DFT results

At the hybrid DFT (HSE06) level, Hg2Mg4SSe4Te in Cm shows a formation enthalpy of -1.00 eV per atom.